Computed values

CaCr3O7 (Pmmn) was studied in PBE+U, where its total magnetic moment per atom equals 0.55 μ_B/atom. Within GW (G0W0@LDA), zinc-blende GaN (F-43m) is found to have a theoretical energy band gap of 2.56 eV. In experiments on it, the band gap is 3.23 eV (zincblende, 298 K). Within revPBE, Al3SbAs2 (Imm2) is found to have an electron effective mass m* of 0.10 m_e. A 2D form of BiSbSeTe2 (-1% equibiaxial in-plane strain) was studied in PBE, where its mean nearest-neighbour (NN) spacing equals 2.990 Å, its thickness d from the bottommost to the topmost atom equals 7.272 Å, its smallest first-neighbour distance of antimony equals 2.940 Å and its longest Sb–X distance (X = first-shell neighbor) equals 3.139 Å. Within vdW-DF-cx, Fe4AsPCl2 (P4mm) (AFM stacking of FM (100) layers) is found to have a density of electronic states g(E) within roughly 0.4 eV on either side of the Fermi level of 0.913 states/eV per atom, a spin polarisation near the Fermi level of -8.94 % and a maximum atom-resolved spin moment of 1.937 Bohr magnetons. Al5In2As7 (I-4m2) (-1.5% equibiaxial strain in (110)) was studied in PET-MAD-S 1.6 (machine-learned potential), where its volume equals 24.0 Å³/atom. Mo3C2Si (P63/mmc) was studied in SevenNet-l3i5 (machine-learned potential), where its formation enthalpy equals -0.12 eV per atom. Within PBE, Ga2Pt4MnRe (R-3m) is found to have a total magnetic moment per atom of 0.71 μ_B/atom. Within LDA, Bi4Mn2MgCa (Pmm2) (at 6 GPa) is found to have a total magnetic moment per atom of 0.00 μ_B/atom. Cd5Zn5S2Te8 (Cm) (+1% biaxial strain in the (100) plane) was studied in Stillinger-Weber (force field), where its volume equals 29.5 Å³/atom. Within LDA, Sr2TiSnO6 (P4/mmm) (at 8 GPa) is found to have a volume of 11.8 Å³/atom. rutile TiO2 (P42/mnm) (-0.5% equibiaxial strain in (001)) was studied in GW (G0W0@PBEsol), where its theoretical minimum direct band gap equals 3.359 eV. In the lab, unstrained TiO2 (rutile, P42/mnm) shows a smallest direct gap of 3.2 eV. Se2MoO9 (Cmmm) was studied in PBE (remark: doubtful), where its density of electronic states g(E) within roughly 0.4 eV on either side of the Fermi level equals 0.498 states/eV per atom. ordered W0.75Mo0.25O3 (P4mm) (+1% equibiaxial strain in (001)) was studied in PBEsol, where its out-of-plane strain ε_⊥ for the (001) orientation equals -0.806 %. high quartz (SiO2) (-3% equibiaxial strain in (10-10)) was studied in PBEsol, where its electron effective mass m* equals 0.53 m_e. When SiO2 (amorphous) is measured, the electron mass is 0.5 m_e (film, tunnelling effective mass, thermally grown thin oxide, Fowler-Nordheim tunnelling). AlCr2B2 (Cmmm) (+1% biaxial (100) strain at constant perpendicular cell length) was studied in PBEsol, where its mean nearest-neighbour (NN) spacing equals 2.020 Å, its smallest first-neighbour distance of chromium equals 2.156 Å and its longest Cr–X distance (X = first-shell neighbor) equals 2.180 Å. Within rSCAN, Nb2VTaO10 (Cm) (at 2.5 GPa) (remark: doubtful: the cells may differ in a second way, such as a distortion that only some of them made, so their differences needn't come from the stated change) is found to have a theoretical energy band gap of 1.36 eV. Within PBEsol, Sr3Ru2O5Br2 (I4/mmm) (+3% biaxial strain in the (001) plane) is found to have a volume of 16.7 Å³/atom. Within PBEsol, Sn3Cu8Ni (I-4m2) is found to have a volume of 13.7 Å³/atom. Al4P2NSb (Pmm2) was studied in PBEsol, where its density of electronic states g(E) within roughly 0.2 eV on either side of the Fermi level equals 0.115 states/eV per atom. Within LDA, α-Sn (Fd-3m) is found to have a density of electronic states g(E) within roughly 0.2 eV on either side of the Fermi level of 0.062 states/eV per atom, an isotropic shear modulus μ (Hill approximation) of 23.54 GPa, a polycrystalline Young's modulus (Hill) of 60.21 GPa, an elastic stiffness coefficient c11 of 67.17 GPa, an elastic stiffness coefficient c12 of 34.60 GPa and an elastic stiffness coefficient c44 of 30.12 GPa. Experimentally, Sn (Fd-3m) has a C11 of 69.1 GPa (α (diamond cubic)), a C12 of 29.3 GPa (gray tin) and a C44 of 36 GPa (gray tin (α), single crystal). Experimentally, Sn (I41/amd) has a shear modulus of 18 GPa (cast). Experimentally, Sn (body-centred tetragonal, I41/amd) has a Young's modulus of 55 GPa. HfBaN2 (R3m) was studied in MACE-MPA-0 (machine-learned potential), where its elastic stiffness coefficient c11 equals 138.3 GPa, its elastic stiffness coefficient c12 equals 72.09 GPa, its elastic stiffness coefficient c13 equals 35.51 GPa, its elastic stiffness coefficient c33 equals 128.1 GPa and its elastic stiffness coefficient c44 equals -5.49 GPa. Within PBEsol, B3SbN2As2 (P3m1) is found to have a formation enthalpy of 0.20 eV per atom. W4S5Se3 (P3m1) was studied in PBE, where its m_h* (harmonic average over directions) equals 0.941 m_e. Ti2SrPbO6 (P4mm) (+3% axial strain along [110] at fixed cross-section) was studied in PBEsol, where its E_strain equals 9.740 meV per atom and its tension-positive uniaxial stress equals 8.802 GPa. Within LDA, VCl2I2 (Cmmm) (keeping the TaCl2I2 lattice) is found to have a total magnetic moment per atom of 0.20 μ_B/atom. ordered In0.5Al0.5As0.5P0.5 (Pmm2) was studied in PET-OMat-S (machine-learned potential), where its volume equals 24.8 Å³/atom. SnSi2 (Imm2) (shear strain of +2.25% between the [010] and [001] directions) was studied in PBE, where its theoretical energy band gap equals 0.26 eV. Within PBEsol, HfTi3O8 (P2) (+3% biaxial strain in the (001) plane) (remark: doubtful) is found to have an electron effective mass m* of 2.57 m_e. Within PBE+U, NiTl2MgF7 (Imma) is found to have a lattice parameter a of 7.411 Å, a unit cell dimension b of 11.04 Å and a cell length c of 8.004 Å. Hf2Zr2C3N (R3m) (+1.5% uniaxial strain along [0001]) was studied in LDA, where its density of electronic states g(E) within roughly 0.2 eV on either side of the Fermi level equals 0.165 states/eV per atom. A 2D form of TiS2 was studied in PBEsol, where its average in-plane Young's modulus Y_2D equals 81.06 N/m.